Calculated properties

When interstitial N in wurtzite ZnO (P63mc) (charge 0, spin 1/2, about Cs symmetry, nucleus: Zn with 4 O at 1.93 to 1.97 Å, 2.69 Å from the atom with the most spin, mean of 2 alike) is calculated with DFT-HSE06 (remark: the isotropic part lacks core polarization), the isotropic hyperfine coupling constant of ⁶⁷Zn is 11.3 MHz and the ⁶⁷Zn dipolar hyperfine coupling T (A∥ = a$_{iso}$ + 2T) is 2.12 MHz.